{"formula": "ZrNi4P2(0 0 1) slab", "sg": "P4_2/mnm, no. 136", "case": "5.3 Å slab", "xc": "LDA", "workfunction [eV]": 4.7}